SrIr3B2 (P6/mmm) by r²SCAN → ΔEf -0.57 eV/atom